{"compound": "hcp Co", "space_group": "P6₃/mmc", "system": "substitutional Zn (Zn_Co), with 6.25% zinc", "method": "PBEsol", "lattice parameter along the a axis [angstrom]": 2.465, "cell parameter along the c axis [angstrom]": 3.989, "mean distance between the dopant and its 12 nearest neighbours [angstrom]": 2.486, "relative variation of the volume per atom [%]": 1.117}